compound, case, functional, remark, BE(Ta 4f7/2) relative to the Fermi edge with single-line experimental calibration [eV], tantalum 4f7/2 core-electron binding energy shift (ΔCEBE) from the same level in the substrate [eV]
bare Ta(110), "surface Ta atom (bonded to 10 Ta, and to F of the adsorbate; 0.1 Å above the adsorbate-free surface's top heavy atom; one of 4 alike) beside reacted XeF2 (split into Xe (with no bond to the surface) and 2 × F (on Ta)), coverage 0.81 per nm²", PBEsol ΔSCF on r2SCAN+rVV10 geometries, "its lab check passed, but had no case like this; other products may be lower", 22.17, 0.61